First-principles data

## AuSr8As5 (I-4)
r2SCAN+rVV10 results
ΔHf: -1.30 eV atom⁻¹

## Pt4Ti2ZrSb4 (I-42m)
r2SCAN + SOC results
SO split-off energy: 0.50 eV
energy separation of the spin-split valence bands: 12 meV
valence-band spin-splitting coefficient α: 0.22 eV Å
conduction-band spin splitting: 0.00 meV
k-linear conduction-band spin-splitting coefficient: 0.05 eV Å

## Co4NbSc3 (I4/mmm)
r²SCAN results
imaginary part of the dielectric constant due to interband transitions at 3 eV: 19
imaginary part of the dielectric constant due to interband transitions at 5 eV: 9.7

## Tl5Br2F3 (C2/m)
r2SCAN+rVV10 results
⟨q_Bader⟩(Tl): 0.75 e
⟨q_Bader⟩(Br): -0.67 e
⟨q_Bader⟩(F): -0.80 e

## wolframite-type manganese molybdate (P2/c)
r2SCAN+U results
mean-field estimate of the ordering temperature: 40 K
θCW: -8.2 K
bandwidth of spin-wave excitations: 6.9 meV
highest magnon speed: 2.0 km/s
lowest magnon velocity: 0.15 km/s
expt.: MnMoO4 (C2/m): Curie-Weiss temperature = -31 K (single crystal, Curie-Weiss fit above 30 K)

## Ir2Co3La8 (C2/m)
r²SCAN results
ħω_p: 2.41 eV
vF,rms: 3.19 ×10⁵ m/s
ρ0 × λ: 29.0 ×10⁻¹⁶ Ω m²
lowest free-carrier plasma energy: 2.32 eV
largest principal value of ωp: 2.46 eV
resistivity scaling figure of merit ρλ for the best axis: 28.3 ×10⁻¹⁶ Ω m²

## NaScNbP3O12 (R3c)
r²SCAN results
electron effective mass in the ab plane: 9.2 m₀
c-axis electron effective mass: 7.6 m₀

## FrK2TaTe4 (I-42m)
r2SCAN+rVV10 results
main component Vzz of the EFG tensor at Fr: -20.1 ×10²¹ V/m²
asymmetry parameter η of the Fr EFG tensor: 0.00
main component Vzz of the EFG tensor at K: -2.28 ×10²¹ V/m²
asymmetry parameter η of the K EFG tensor: 0.31
magnitude of e²qQ/h at the K site: 3.32 MHz
highest K NQR frequency: 1.69 MHz

## Ag3SO4Cl (P-43m)
r2SCAN shifted to the HSE06 gap results
photon energy at which the direct absorption coefficient reaches 10 μm⁻¹: 5.11 eV
linear absorption coefficient (direct transitions, 589 nm): 0.00 per μm
ideal solar cell efficiency for a 0.5 μm thick absorber with direct absorption only: 0.0 %

## PtZr5 (P4/mmm)
r²SCAN results
orbital-resolved DOS at EF for Zr 4d (eV⁻¹ per Zr atom): 1.06
orbital-resolved DOS at EF for Pt 5d (eV⁻¹ per Pt atom): 0.20

## Mn2Fe2IrPtAl2 (P-4m2)
r²SCAN results
imaginary part of the dielectric constant due to interband transitions at 3 eV: 16
imaginary part of the dielectric constant due to interband transitions at 5 eV: 7.9

## SnZnTb (P63/mmc)
r²SCAN results
reflectivity at 450 nm: 51 %
reflectivity at 550 nm: 51 %
reflectivity at 633 nm: 57 %
reflectivity at 650 nm: 57 %